{"formula": "zirconium chloride (ZrCl)", "sg": "R-3m", "case": "two-dimensional (2D) nanosheet, 3 layers", "xc": "optB88-vdW", "remark": "doubtful", "mean density of states in a window of roughly ±0.2 eV centred on E_F [states/eV per atom]": 0.233}